LiGdCu2P2 [P-3m1]
functional: r2SCAN
volume: 15.1 Å³ per atom

ZrNF [P21/m, #11]
functional: optB86b-vdW
volume: 12.7 Å³ per atom

BaSrPrNbO6 [P-1, #2]
functional: HSE06
remark: 4f levels left out
computed band gap: 4.64 eV

M'-YTaO4
functional: r2SCAN+rVV10, averaged at 300 K
mean hole mass: 2.34 mₑ

ScAlCO [R-3m]
functional: r2SCAN+rVV10
electrons' distance to the next band at their edge: 0.66 eV
holes' least distance to the next band, among the states near their edge: 0.00 eV
hole mass in the lightest direction: 0.38 mₑ
hole mass in the heaviest direction: 37.49 mₑ
distance from the holes' edge to the other spin's: 0.00 eV
holes' distance to the next band at their edge: 0.00 eV

ScNb2Al4 [I4/mmm, #139]
functional: PBEsol
net magnetic moment: 0.00 μB per atom

InAsO4 [Pbcn, #60]
functional: r2SCAN
net magnetic moment: 0.00 μB per atom

Ba5Pd2 [C2/c, #15]
functional: r2SCAN
computed band gap: 0.00 eV

1T-PdTe2
functional: r2SCAN+rVV10
exfoliation energy: 39.21 meV/Å²

Si(CN2)2 [Pn-3m, #224]
functional: HSE06
computed least direct gap: 5.56 eV

Pb3TiO5 [P21, #4]
functional: DD-r2SCANH with spin-orbit coupling
excess of the least direct gap over the band gap by DD-r2SCANH: 0.26 eV

MnFe3Al4 [P4/mmm, #123]
functional: r2SCAN
mean energy of a set of vacancies: 1.65 eV

1T-SiTe2
functional: optB86b-vdW
formation energy: 0.06 eV per atom

Ti5Mn4Ag(001) [P4/mmm, #123]
functional: r2SCAN
remark: on the Ti side of (001), with the saddle 2.63 eV below the gas
barrier to splitting gaseous N2 in r2SCAN: 0.00 eV

LaPd3Pt2 [P6/mmm, #191]
functional: r2SCAN
formation energy: -0.67 eV per atom

Na2TlGdCl6 [R-3, #148]
functional: r2SCAN
formation energy: -2.10 eV per atom

MgCoAl4 [Cmcm], (110) surface
functional: r2SCAN
surface energy: 1.31 J/m²

SrNdCuS3(012) [Pnma, #62]
functional: r2SCAN
surface energy: 0.67 J/m²

Sc50C25P [R-3m], no spin
functional: r2SCAN
density: 3.18 g/cm³
cohesive energy: 5.80 eV/atom
states at Fermi level: 0.663 per eV per atom

rock-salt GaTe [Fm-3m]
functional: r2SCAN
density: 6.52 g/cm³
energy above competing phases: 229 meV/atom
cohesive energy: 2.77 eV/atom
states at Fermi level: 0.37 per eV per atom
observed: GaTe (monoclinic, C2/m): density = 5.44 g/cm³

double perovskite Ca3TeO6(10-2)
functional: HSE06, as a correction to r2SCAN+rVV10
remark: about 1.8 eV more on a face of like energy
ionisation energy by HSE06: 5.71 eV
electron affinity by HSE06 at the most stable face: 0.18 eV

Y2O2(O2) [C2/m, #12], reaction: release_O2
functional: the RPA on a reaction (on r2SCAN's orbitals, with some energies from r2SCAN+rVV10)
remark: with the correction of another form of a product
energy to give off O2 by the RPA: 0.03 eV per molecule

Cs2LiVO4 [Cmc21, #36]
functional: r2SCAN
formation energy: -2.46 eV per atom

hexagonal Al4SiC4(0001)
functional: r2SCAN
surface energy: 1.14 J/m²

CaRe2O8 [P-3m1, #164]
functional: HSE06
computed band gap: 5.47 eV

Mg6Rh [Cmcm, #63], compare: elements
functional: PBEsol
volume in PBEsol: 20.17 Å³ per atom
formation energy in PBEsol: -0.176 eV per atom

Pd15OsSe32 [P-1, #2]
functional: r2SCAN
net magnetic moment: 0.00 μB per atom

Ba2LaO3 [Immm, #71], He_i defect
functional: r2SCAN
binding energy of one added He atom: -1.19 eV
volume that one added He atom takes up: 7.0 Å³
change of the cell's net moment with one He atom added: 0.00 μB

RbAu3Ga2 [Pnma], (101) surface
functional: r2SCAN
surface energy: 0.58 J/m²

LiAg15Ga16Se24S8 [P1, #1]
functional: HSE06
computed band gap with spin-orbit coupling: 1.64 eV
density: 5.26 g/cm³
energy above competing phases: 5 meV/atom

Sr7Bi16CuO48 [C2/m]
functional: HSE06
density: 7.10 g/cm³
energy above competing phases: 70 meV/atom

Gd2Si2O7 [P21/c, #14]
functional: r2SCAN+U, at the ground state's structure
estimated depth of Ce³⁺'s 5d level below the conduction band: 0.83 eV